Calculated properties

Calculations on monoclinic TiTa2O6 (space group C2/m, #12) with DFT (r2SCAN) yield a volume per atom of 11.4 Å3/atom.